Simulation summary

DD-PBE0 on HSE06 geometries predicts that a carbon–indium defect pair (C_Si–In_Si) in diamond cubic Si (charge 0, spin 1/2, about Cs symmetry, nucleus: In with 1 C at 2.31 Å and 3 Si at 2.56 to 2.61 Å, part of the defect, 2.61 Å from the atom with the most spin) (remark: the cell is far too small for this state) has a net spin on the atom (in its Voronoi cell) of 0.048 electrons. ωB97X-D3(BJ) gives gaseous PdCp2 (name: bis(cyclopentadienyl)palladium) (remark: a ground state's spin is unsure) a Hirshfeld charge on the Pd atom of 0.68 e, a Hirshfeld charge on each cyclopentadienyl ligand of -0.34 e, a Hirshfeld spin population on the Pd atom of 0.99 and a Hirshfeld spin population on each cyclopentadienyl ligand of 0.51. PBE0-D3(BJ)/SMD//B3LYP-D4 with no outer waters gives the aqueous conversion of [Pb(C3H2O4)2(H2O)]²⁻ (distorted seesaw, singlet, ligand bound by 3 carboxyl O) to [Pb(C3H2O4)2]²⁻ (seesaw, singlet, ligand bound by 4 carboxyl O) (balanced by liquid water; ligand, in any protonation state: malonate) (remark: not checked against measurements) a standard Gibbs energy change at 25 °C of -11.9 kJ/mol. r2SCAN gives Ti solute in RuSi (Pm-3m) (chemical potentials bounded by the elemental phases or spontaneous vacancy formation, competing compounds not considered) (remark: not checked against measurements) an equilibrium activation energy of diffusion as an interstitial, from its most stable site (Ru-rich) of 9.28 eV and an equilibrium activation energy of diffusion as an interstitial, from its most stable site (Si-rich) of 9.01 eV. HSE06 gives a gold-on-zirconium substitution in monoclinic ZrO2 (spin magnetic moments of 0 and 1 μB in charge states -1 and -2, respectively) (remark: the host also self-traps holes; such energies were too low in their lab check) a vertical emission energy if radiative (hole capture at charge -2) of 1.99 eV and a vertical photoionization energy (hole release from charge -1) of 4.65 eV. r2SCAN predicts that an In atom (bonded to 5 O; 2.16 Å from the defect) at an O vacancy with one H 2.5 Å away (charge -1; as H on metal; the missing O was bonded to 3 In; the metals nearest to the vacant site are In at 1.9 Å, In at 2.2 Å, In at 2.4 Å, In at 2.5 Å and Ga at 3.6 Å) in amorphous In-Ga-Zn oxide (In:Ga:Zn = 5:1:6) (remark: such values missed their lab check, which had only other elements; a learned potential made the glass; it may ionize in a larger cell; metals trap two of the electrons, and in HSE06 such forms are almost never as stable as charge +1; includes a lasting rearrangement of the glass) has a quadrupole coupling C_Q of ¹¹⁵In of -203 MHz and a field-gradient asymmetry η of 0.30. r2SCAN+rVV10 gives an unsupported (0001) nanosheet of 6 cation layers taken from the wurtzite polymorph of GaN (P6_3mc) (2×2 supercell, 1 NH2⁻ adsorbed on the positive surface and as many H⁺ on the negative surface per 35 Å² cell) (remark: not checked against measurements; without spin, though a triplet is lower in r2SCAN+rVV10; it may have no barrier to the lower form; only metastable) a mean bond length of N bound to 3 cations (at the polarization's negative face) of 1.87 Å, a mean Bader charge of N bound to 3 cations (at the polarization's negative face) of -1.44 e, a mean bond length of NH bound to 3 cations (at the polarization's negative face) of 1.95 Å and a mean Bader charge of NH bound to 3 cations (at the polarization's negative face) of -1.06 e. ωB97M-V/C-PCM//B3LYP-D4 predicts that oxidation by aqueous ClO⁻ of the Ge–Ge bond in germanium modeled as a Ge(OH)3–GeH3 cluster (3 additional explicit water molecules, 1 M etchant, stepwise oxidation, alternative to the lowest pathway found) (remark: this method missed its lab check; only the oxidant's O transfer was searched, and its Cl transfer may be much faster; ωB97M-V's barriers for Ge and SiGe are far above those from measured etch rates) has a Gibbs energy barrier at 25 °C (largest rise from the reactants or any minimum reached first) of 66.1 kJ/mol. PBEsol ΔSCF on r2SCAN geometries predicts that a zirconium–zirconium defect pair (Zr_Hf–Zr_Hf) in monoclinic HfO2 (P21/c) (charge 0, atom: Zr with 7 O at 2.05 to 2.26 Å, part of the defect) (remark: such values missed their lab check, which had only other elements) has a core-level Zr 3d binding-energy shift (relative to Zr on Hf's site at charge 0) of 0.00 eV. LAK on r2SCAN geometries predicts that a Zn atom (bonded to 4 O; 3.26 Å from the defect) at interstitial H (charge -1; as H on metal; nearest metals Ga at 1.7 Å, Zn at 1.7 Å, Ga at 2.6 Å, Zn at 2.9 Å and Zn at 3.3 Å) in amorphous gallium-zinc oxide (1:2 Ga:Zn) (remark: such values missed their lab check; a learned potential made the glass; usually not the lowest form at this charge; the sign means little, as η is near 1) has a quadrupole coupling C_Q of ⁶⁷Zn of -11.7 MHz. rev-vdW-DF2 predicts that the reaction acac* + H2O* → Hacac* + OH* on Rh(100) (Hacac: acetylacetone (enol), acac: acetylacetonate) (remark: this method missed its lab check) has an activation barrier from the separately adsorbed reactants of 0.13 eV. binary-encounter-Bethe (BEB) theory on Hartree-Fock orbitals with an ωB97M-V threshold gives gaseous CoS2 (name: cobalt disulfide) (remark: not checked against measurements; a ground state's spin is unsure) a total electron-impact ionization cross section at 10 eV of 0.0874 Å² and a total electron-impact ionization cross section at 12 eV of 0.778 Å². HSE06 predicts that interstitial Pt in tetragonal BaTiO3 (P4mm) (with the pure elements as reservoirs) (remark: the perfect host is probably unstable at 0 K; a lower state may be missing; a hybrid suits this metal reservoir poorly; not checked against measurements) has a formation energy with Fermi level in mid gap of 3.00 eV, a most stable charge with Fermi level in mid gap of 2 e, a formation energy with Fermi level at valence band top (charge +4) of -0.96 eV, a formation energy with Fermi level at valence band top (charge +3) of -0.85 eV and a formation energy with Fermi level at valence band top (charge +2) of -0.35 eV. r2SCAN gives a chlorine–nitrogen defect pair (Cl_Se–N_Se) in zinc-blende ZnSe (F-43m) (charge 0, Cs symmetry, local vibrational mode: the highest of 4, mainly a stretch of Zn-N) a share of the mode's kinetic energy (on the defect's N) of 0.91, a share of the mode's kinetic energy (on a Zn 1.92 Å from the defect's N) of 0.07 and an angle of the motion from a ⟨100⟩ direction (for the defect's N) of 27 degrees. HSE06 (partly with r2SCAN force constants) + T-matrix and Boltzmann transport predicts that carbon in an interstitial position in cubic BP (uncharged) (remark: the same calculation in r2SCAN missed its lab check; from a small supercell, whose images affect the defect strongly) has a lattice thermal conductivity at 300 K (1e17 defects/cm³) of 527 W/(m K), a lattice thermal conductivity at 300 K (1e18 defects/cm³) of 476 W/(m K), a lattice thermal conductivity at 300 K (1e19 defects/cm³) of 321 W/(m K) and a lattice thermal conductivity at 300 K (1e20 defects/cm³) of 134 W/(m K). r2SCAN ΔSCF on r2SCAN+rVV10 geometries gives a Cl atom (in ClH2Si; bonded to Si) of reacted SiH2Cl2 (split into ClH2Si (on O) and Cl (on Al)) on clean amorphous Al2O3 surface (adsorbed at an areal density of 0.90/nm²) (remark: its lab check passed, but had no case like this; one small patch, and a learned potential made the glass; other products may be lower) a core-level Cl 2p3/2 binding energy (from the vacuum level of the adsorbate-free surface, calibrated to one measured line) of 205.97 eV. PBEsol gives a single Zr adatom at a B-type step on Zr(0001) (remark: the same calculation in r2SCAN+rVV10 missed its lab check on metal adatoms) an adsorption energy at the step's foot, from the free atom (negative if bound) of -6.607 eV. harmonic transition-state theory on optB88-vdW//rev-vdW-DF2 predicts that adsorbed CH2NH2 → adsorbed CH2NH + adsorbed H on θ-CuAl2(101) with Al/Cu termination (remark: the same calculation in rev-vdW-DF2 missed its lab check on barriers) has a log10 of the forward rate constant in s⁻¹ (200 °C) of 3.0, a log10 of the forward rate constant in s⁻¹ (300 °C) of 4.8, a log10 of the forward rate constant in s⁻¹ (400 °C) of 6.1 and a log10 of the backward rate constant in s⁻¹ (300 °C, per site at unit coverages) of 3.0. ωB97X-D3(BJ) predicts that the transition state of the gas-phase reaction CoCp2 + Si(OH)3(Si(OH)3) → Co(Si(OH)3)Cp + Si(OH)3(cyclo[CHCHCHCHCH]) (doublet path, step 2 of 2; second reactant: a molecular model of an oxygen vacancy, which is an Si-Si bond; surface modeled: silica) (remark: another of the model's groups binds in the highest saddle, which may lie too low) has a Co-C distance (bond that the reaction breaks) of 2.16 Å, a Co-C Mayer bond order (bond that the reaction breaks) of 0.79, a Si-Si distance (bond that the reaction breaks) of 3.29 Å, a Si-Si Mayer bond order (bond that the reaction breaks) of 0.07, a Co-Si distance (bond that the reaction forms) of 2.23 Å and a Co-Si Mayer bond order (bond that the reaction forms) of 0.89. rev-vdW-DF2 gives a single Si adatom on bare RuAl(110) (remark: not checked against measurements) an adsorption energy from the free atom (negative if bound) of -5.683 eV. rev-vdW-DF2 gives HCHO adsorbed on Ru(0001) precovered with 2.9 tmm per nm² (1.02 nm² cell, tmm: trimethylenemethane) a net Bader charge on the adsorbate of -0.67 e, a work function change on adsorption of 0.15 eV and a highest harmonic wavenumber of the adsorbate of 2868 cm-1. B2GP-PLYP-D3(BJ)//ωB97X-D3(BJ) gives the gas-phase ion-pair formation e⁻ + HfI(NMe2) → HfI⁻ + NMe2⁺ (rearranged) + e⁻ (remark: not checked against measurements) a thermochemical threshold energy at 0 K of 9.23 eV. r2SCAN gives an O atom (neighbours Ga at 1.89 Å (which has 4 O), Zn at 2.02 Å (4 O), Zn at 2.04 Å (4 O), In at 2.13 Å (5 O); 2.64 Å from the defect) at an O vacancy (charge +2; the missing O was bonded to 2 In and 2 Ga; nearest metals Ga at 2.2 Å, In at 2.4 Å, In at 2.5 Å, Ga at 3.0 Å and Ga at 3.3 Å) in amorphous multicomponent oxide with In, Ga and Zn cations in a mole ratio of 2:3:1 (remark: such values missed their lab check; a learned potential made the glass) a quadrupole coupling C_Q of ¹⁷O of 3.51 MHz and a field-gradient asymmetry η of 0.59. harmonic transition-state theory on optB88-vdW//rev-vdW-DF2 predicts that Ni(CH2CHCH2)2* → Ni(CH2CHCH2)(CH2CCH2)* + H* on Ni-precovered, Si-terminated NiSi2(111) (15.6 Ni/nm²) (supercell area of 1.15 nm²) (remark: the same calculation in rev-vdW-DF2 missed its lab check on clean surfaces' barriers; may be too fast, as any rise to the separated fragments isn't counted) has a log10 of the reaction probability per collision from the gas (300 °C) of 0.0. rev-vdW-DF2 predicts that the reaction Ir(acac)(CO)2* → Ir(acac)(CO)* + CO* on Ir(211) precovered with 5.5 H per nm² (1.82 nm² cell, acac: acetylacetonate) (remark: this method missed its lab check on clean surfaces' barriers; an adsorbed state may be short-lived) has an activation barrier from the adsorbed reactant of 0.00 eV. HSE06 gives a phosphorus-on-oxygen substitution in β-Ga2O3 (O sublattice position coordinated by 3 Ga atoms, mean separation 1.91 Å, total spin magnetization 1 μB (charge state 0), 0 μB (charge state -1)) (remark: one charge is never the lowest (negative U); such energies were too low in their lab check) a vertical emission energy if radiative (electron capture at charge 0) of 0.32 eV and a vertical photoionization energy (electron release from charge -1) of 2.53 eV. r2SCAN+rVV10 gives an N atom (bonded to 2 C and Hf; N-C 1.45 to 1.46 Å, N-Hf 2.09 Å) of intact adsorbed HfCp(NMe2)3 on amorphous SiO2 with a surface fluorine density of 4.1 nm⁻² (adsorbed at an areal density of 0.69/nm²) (remark: one small patch, and a learned potential made the glass; the surface is metastable, as it has a lower form) a height above the adsorbate-free surface's top heavy atom of 3.5 Å. PBEsol on r2SCAN geometries predicts that a lattice Ga atom given an initial recoil energy in ordered In0.5Ga0.5As (ZB with CuAu ordering, 4 As nearest neighbours, 144-atom cell, 0 K, PKA direction ~3° off [001], 55° off the nearest-neighbour bond, straight-line miss distance 1.9 Å at the As atom 4.6 Å ahead, single run at 14.3 eV) (remark: not checked against measurements) has a potential energy over the perfect crystal's (at the trajectory's highest frame) of 9.70 eV. r2SCAN+rVV10 predicts that wz-ZnO with Ga and compensating vacancies on 8.33% and 4.17% of the cation lattice sites, respectively (unstressed, one Zn42Ga4O48 SQS, +P to −P along the lowest unconstrained path located, 48 f.u. switched) (remark: not checked against measurements) has a switching barrier of 49.3 meV per formula unit. r2SCAN gives LiTaO3 (R3c) (LiNbO3-type structure, in biaxial tension in (0001), equal strains in the plane, free along its normal) (remark: past the first instability in r2SCAN) a strain energy (at 8% biaxial strain) of 79.5 meV/atom and a strain energy (at 10% biaxial strain) of 115.5 meV/atom. r2SCAN+rVV10 gives a single Ge adatom on Mo(211) (remark: not checked against measurements; the slab's magnetism may be an artefact) an adsorption energy from the free atom (negative if bound) of -5.792 eV. HISS predicts that N substituting for Si, plus added H, near the SiO2/Si(001) interface in structural model 3 (7.3 Å from interface 1 on the Si side) (remark: one site in one model; one charge is only metastable; the passivant doesn't stay bonded at the defect; the same calculation in HSE06 missed its lab check) has a transition level above valence band of Si (+1/0) of -0.22 eV.